Computed values

According to rev-vdW-DF2 on r2SCAN+rVV10 geometries, one O2 molecule on free-standing monolayer h-BN with a triangular nine-atom pore (six B and three N missing) whose 9 edge atoms each carry one H (physisorbed) has a net spin magnetisation of 2 μ_B.

At the DFT-r2SCAN level, an O atom (bonded to 1 Ga and 2 Zn; 3.11 Å from the defect) at interstitial H (charge -1; as H on metal; nearest metals Ga at 1.8 Å, Zn at 1.8 Å, Zn at 2.8 Å, In at 2.9 Å and Ga at 3.1 Å) in amorphous In-Ga-Zn-O (In:Ga:Zn = 1:3:2) (remark: not checked against measurements; a learned potential made the glass; usually not the lowest form at this charge; without the cell's charged background, about 0.2 eV higher per unit of positive charge; with the core hole its sign may differ) shows an initial-state contribution to the O 1s binding energy shift from the average over O atoms in the defect-free film of -0.31 eV and an initial-state O 1s core-level binding energy shift relative to the same atom in the defect-free structure of -0.08 eV.

According to PBE0-D3(BJ)//ωB97X-D3(BJ), the gas-phase abstraction Ru(C2H5)Cp(CO)2 + Cl → Ru(CH3CH)Cp(CO)2 + HCl (remark: the same calculation in ωB97M-V missed its lab check on transition metals' reaction enthalpies) has an enthalpy of reaction at 298 K of -34.6 kJ/mol.

According to transition-state theory on RPBE with PBEsol's prefactor, a single Cr adatom at a close-packed step of Rh(100) (remark: the same calculation in r2SCAN+rVV10 missed its lab check on barriers; functionals disagree on its spin) has a hopping rate per path for step descent at 25 °C of 0.00041 s⁻¹, a hopping rate per path for step descent at 100 °C of 0.68 s⁻¹, a hopping rate per path for step descent at 250 °C of 3200 s⁻¹ and a hopping rate per path for step descent at 400 °C of 350000 s⁻¹.

At the r2SCAN + harmonic transition-state theory level, F diffusing interstitially in hexagonal Hf [P6_3/mmc, no. 194] (highest-D direction, near-isotropic, exposed to F2 at 1 bar, Henrian behavior and no compound precipitation assumed) (remark: not checked against measurements; beyond the dilute limit, so only a formal value) shows a log₁₀ of the permeability Φ (atoms m⁻¹ s⁻¹) at 100 °C of 50.8, a log₁₀ of the permeability Φ (atoms m⁻¹ s⁻¹) at 400 °C of 36.3 and a log₁₀ of the permeability Φ (atoms m⁻¹ s⁻¹) at 800 °C of 29.6.

At the DFT-HSE06 level, a carbon dangling bond (three silicon neighbors) with added fluorine near the interface between SiO2 and the polar faces of 4H-SiC (model 3) (0.9 Å deep in 4H-SiC, interface 2, C-face (000-1) 4H-SiC/SiO2) (remark: one site in one model; the site was built around H, so may be tight; a lower structure may be missing; not checked against measurements) shows a binding energy of F relative to a free F atom (positive if bound), charge state 0 before and after binding of 3.56 eV, a F binding energy Eb (vs. free atom, positive = bound, EF at the 4H-SiC VBM) of 3.56 eV, an E_bind(F) (isolated-atom reference, exothermic positive, EF at midgap of 4H-SiC) of 3.56 eV and an Eb vs. free F atom (EF = Ec of 4H-SiC, > 0 if bound) of 2.22 eV.

According to ωB97X-D3(BJ), the BCl3 + PH3 → BCl2PH2 + HCl TS (protolysis, gas phase) (singlet reaction channel) has a magnitude of the imaginary wavenumber of 1098 cm^-1 and a net Hirshfeld charge on the first reactant moiety of -0.25 e.

According to HSE06 ΔSCF on r2SCAN+rVV10 geometries, a surface Zr atom (bonded to 6 O, and to Cl of the adsorbate; 1.5 Å below the adsorbate-free surface's top heavy atom) beside reacted SOCl2 (split into OS (on O and Zr), HCl (with H from the slab, on Zr) and Cl (on Zr)) on ZrO2(-111) (monoclinic, hydroxylated, bridging OH at 4.5 nm⁻²) (θ = 0.75 nm⁻²) (remark: its lab check passed, but had no case like this; its calibration, in a metal, may not carry over; other products may be lower; less sure for a transition metal in a compound) has a Zr 3d5/2 binding energy (referenced to the vacuum level of the adsorbate-free surface, calibrated to one measured line) of 186.28 eV.

At the harmonic transition-state theory on r2SCAN+rVV10//rev-vdW-DF2 level, CHCHCHCHCHC(ads) → CCHCHCHCHC(ads) + H(ads) on RuAl(110) with mixed Al/Ru termination (remark: the same calculation in rev-vdW-DF2 missed its lab check on barriers; the slab's lower magnetic state isn't used) shows a log10 kf(200 °C) in s⁻¹ of 10.9, a log10 kf(300 °C) in s⁻¹ of 11.4, a log10 kf(400 °C) in s⁻¹ of 11.8 and a log10(k_rev/s⁻¹) at 300 °C, per site at unit coverages of 6.1.

At the HSE06 on r2SCAN geometries level, AlSb:C (F-43m, [C] = 1.1×10²¹ cm⁻³, 6.25% of the Sb sublattice) (periodically arranged neutral impurities, cell dimensions from r2SCAN+rVV10 for the undoped crystal, no spin-orbit interaction) (remark: not checked against measurements) shows a penetration of the Fermi level into the valence band of the impurity-free host with as many holes in a uniform negative background of 0.280 eV.

According to HISS + one-dimensional multiphonon theory with HSE06 coupling, an O_Si center in diamond cubic Si [Fd-3m, no. 227] (total magnetic moment 1 μB for q = +1 and 0 μB for q = 0) (remark: it has rearranged away from the named sites; a lower electronic state was found; one vibration describes it poorly; such values missed their lab check badly, and real capture can be far faster) has a direct NMP hole capture cross section, 300 K, charge state 0 of 1.4e-15 cm².

According to LAK + Boltzmann transport with a constant relaxation time, monoclinic La3Cd2As6 [C2/m, no. 12] (r2SCAN-relaxed structure, b < c < a) (remark: the same calculation in r2SCAN missed its lab check on Hall coefficients for a constant mean free path; the mean Hall coefficient's sign depends on the scattering that is assumed; so anisotropic that a polycrystal's value can lie far from the mean; numerically unsure, as it hardly conducts in one direction) has an ordinary RH at 295 K (low-field limit, directional average, negative if electron-like) of 6.77 ×10⁻¹⁰ m³/C.

At the DFT-HSE06 level, a N_O-V_Zn pair in wurtzite ZnO [P6_3mc, no. 186] (total magnetic moment 1 μB for q = +2 and 2 μB for q = +1) (remark: one charge is never the lowest (negative U); the same atoms are lower as another defect; it has rearranged away from the named sites; one vibration describes it poorly; such values missed their lab check) shows an effective phonon energy at charge +2, +2/+1 configuration coordinate of 61 meV and an effective phonon energy at charge +1, +2/+1 configuration coordinate of 26 meV.

According to r2SCAN+rVV10 on rev-vdW-DF2 geometries, an ordered monolayer of the carboxylic acid C7HF5O2 (R-COOH → RCOO* + H*, R = pentafluorophenyl, H* on a surface anion) on HfO2(001) (monoclinic, clean surface) (remark: not checked against measurements; the surface may rebuild to a lower form; a small difference, which magnifies errors; at one density or more, includes a rearrangement of the surface; at one density or more, the reference surface relaxed to a lower form) has an energy change per molecule added on taking the packing density from 1.90 to 2.53 per nm² (negative if energy is released) of -3.7 eV.

At the HISS + one-dimensional multiphonon theory with HSE06 coupling level, Al on Y's site in cubic Y2O3 [Ia-3] (on the Y site with 6 O neighbours at a mean 2.28 Å, net spin 1 μB at charge +1 and 0 μB at charge 0) (remark: the host also self-traps holes; from an extrapolated curve; such values missed their lab check badly, and real capture can be far faster) shows a direct NMP hole capture cross section, 300 K, charge state 0 of 4.5e-15 cm².

At the RPBE ΔSCF on r2SCAN+rVV10 geometries level, a Co atom (bonded to 4 C and Co, and to Si of the surface) of intact adsorbed Co2(CO)8 on pristine CoSi2(111) terminated by a complete Si–Co–Si triple layer (θ = 0.91 nm⁻²) (remark: not checked against measurements; at best metastable, as a reacted form is lower; less sure for a transition metal in a compound) shows a Co 2p3/2 binding energy shift with respect to Co bound to 5 C and another Co in gaseous Co2(CO)8 (adsorbate-free surface's work function added) of -1.72 eV.

At the rev-vdW-DF2//r2SCAN+rVV10 level, a neutral Ga atom on In's site in clean InAs(110) surface (surface cell area 1.57 nm²) (remark: r2SCAN+rVV10 missed its lab check) shows an energy change on moving the atom from the sixth layer to the top layer of 0.06 eV, a segregation energy from the 6th to the 2nd atomic layer, negative if favorable of 0.01 eV, a segregation energy from the sixth atomic layer to the third atomic layer, negative if favourable of -0.01 eV and a segregation energy from layer 6 to layer 4, negative if favorable of 0.00 eV.

According to rev-vdW-DF2, an ordered monolayer of the phosphonic acid C18H39O3P (R-PO(OH)2 → RPO3* + H2, R = octadecyl) on Co(0001) (clean surface) (coverage 4.76 molecules nm⁻², 1 per surface cell) (remark: this kind of calculation missed its lab check; such changes were mostly too negative) has a Φ_coated − Φ_uncoated of -1.86 eV.

At the B3LYP-D4/C-PCM level, the sixth transition state in the aqueous oxidation of the In-P bond of In(OH)2(H2O)-PH2 (a cluster model of InP) by H2O2 (2 further explicit waters, etchant at 1 mol/L, multistep oxidation; at this point: In-P breaks and H transfer) shows an In(central)–P(leaving) bond length of 3.452 angstrom and a magnitude of the imaginary wavenumber of 46 cm^-1.

At the PBEsol ΔSCF on r2SCAN geometries level, a P_Ge-V_Ge pair in alpha-quartz GeO2 [P3_121, no. 152] (charge -3, atom: Ge with 5 O at 1.80 to 1.90 Å and 1 Ge at 2.68 Å, 1.9 Å from the defect) (remark: such values missed their lab check) shows a Ge 2p binding energy shift with respect to the pristine bulk of -2.08 eV.

According to DD-RSH-CAM, a W_i center in rhombohedral LiNbO3 [R3c, no. 161] (remark: a lower state may be missing; spin-orbit coupling matters here, and is left out; less sure for a partly filled d or f shell; the guest may have taken a host atom's site; this method missed its lab check) has a transition level ε(0/+) measured down from the CBM of 1.22 eV.

At the binary-encounter-Bethe (BEB) theory on G0W0 levels//ωB97X-D3(BJ) level, gaseous SbH2(NCO) (name: dihydrido(isocyanato)antimony) (remark: this method missed its lab check) shows a maximum total ionisation cross section by electron impact of 9.78 Å².

At the r2SCAN on r2SCAN+rVV10 geometries level, an O atom (bonded to C and Si; one of 3 alike) of intact adsorbed (3-aminopropyl)triethoxysilane on Ru(0001), with a full layer of H in fcc hollows (coverage 0.63 per nm²) (remark: at best metastable, as a reacted form is lower; the hole is probably overscreened in this small cell) shows an atoms-in-molecules (AIM) charge on O with the core vacancy present and its charge counted of -0.79 e and a Bader electron gain ΔN of the adsorbate in response to core ionization (overestimates the transferred charge) of 0.29.

At the DFT-HSE06 level, N replacing O near the interface of an amorphous SiO2 layer on amorphous InGaZnO4 (depth in a-InGaZnO4 = 1.1 Å, relative to interface 2) (remark: one site in one model; the defect moves or rebonds away from this site; includes a wider rearrangement of the stack; an unsure charge correction; this method missed its lab check) shows a +5/+4 CTL referenced to the VBM of amorphous InGaZnO4 of 1.37 eV.